DFT results

(101)-oriented alpha-cristobalite SiO2 with 4.9 Q3 Si-OH surface sites per nm², band of the O-H stretch of hydrogen-bonded OH bonded to Si (the higher in wavenumber of 2 such; one mode per cell) at the reacting site before the step Zr-O-H* + HfCl4 → Zr-O-HfCl3* + HCl (earlier: ZrCl4 binds at O-H and loses Cl as HCl, then H2O replaces the grafted group's Cl with OH, releasing HCl (three times)), 1.6 nm² cell by DFT (PBEsol) (remark: not checked against measurements) -> infrared intensity (per cell, field normal to the surface) 400 km/mol